First-principles data

Formula  Space group  Functional  Spin splitting between the valence band edges [eV]  Opposite-spin conduction band edge above the CBM [eV]
Cr₄MnS₈Zn  F4̄3m, No. 216  DFT (r2SCAN)  0.36  0.23
Br₆KMgU  P3̄1c, No. 163  r2SCAN+U  2.41  0.29